a-InGaZnO4 (cooling rate 3 K/ps), O atom (bonded to 1 In, 1 Ga and 2 Zn; to 1 In and 3 Zn without the defect; 1.83 Å from the defect) at an O vacancy (charge 0; the missing O was bonded to 1 In, 1 Ga and 1 Zn; nearest metals In at 1.7 Å, Zn at 2.0 Å, Ga at 2.1 Å, Zn at 2.8 Å and Ga at 3.1 Å); HSE06 on r²SCAN geometries (remark: such values missed their lab check; a learned potential made the glass; it may ionize in a larger cell); C_Q(¹⁷O) -2.94 MHz